Simulation summary

| formula | system | theory | remark | vertical level above valence band of amorphous Y2O3 (charge +2 to +1) [eV] | relaxation energy after the vertical transition (charge +2 to +1) [eV] | mass-weighted displacement ΔQ between the charge states (+2/+1) [amu^½ Å] |
|---|---|---|---|---|---|---|
| H interstitial near the amorphous Y2O3/amorphous SiO2 interface | on the a-Y2O3 side, 3.8 Å from interface 1, bonds: 1 O at charge +2, 3 Y at charge -1 | HSE06 | one site in one model; the glass itself may hold the carrier; includes a wider rearrangement of the stack; a charge may be bound only by the small cell; its depth differs with its charge; this method missed its lab check; includes rebonding | 2.86 | 2.24 | 20.7 |